We ran r2SCAN meta-GGA on neutral antisite Ga on the P sublattice in GaAl$_{4}$P$_{4}$As in I$\bar{4}$ (simulation box of 40 atoms) (remark: doubtful) and found that its computed widest band gap in the vicinity of the Fermi level is 0.553 eV.
When the (0 1 0) face of YScFe$_{2}$CGe$_{2}$ in Cm (slab thickness = 5.8 Å) is calculated with DFT (PBEsol), the magnetization M is 0.1 μ_B/atom.
We ran LAK on a freestanding sheet of ordered PtS$_{0.75}$Se$_{1.25}$ (remark: doubtful) and found that its conduction band minimum below the vacuum level is 4.1 eV.
We ran r2SCAN meta-GGA on the (1 0 0) face of PbCdSnTe$_{3}$ in Imm2 (slab thickness = 4.4 Å) and found that its E$_{surf}$ is 0.2 J m-2.